LiAl(CN2)2 (space group Pmma, orthorhombic); r2SCAN meta-GGA; theoretical band gap 1.86 eV
silver tin fluoride AgSnF8 (space group Cc, monoclinic); r2SCAN meta-GGA; formation energy -1.74 eV per atom